Simulation summary

Sn₂CaAs₂ (space group R3̄m, No. 166)
functional: r2SCAN+rVV10
shear modulus: 35.7 GPa
Young's modulus: 86.4 GPa
Poisson ratio: 0.21
density: 5.47 g/cm³
hydrostatic bulk modulus: 48.2 GPa
universal anisotropy index: 1.3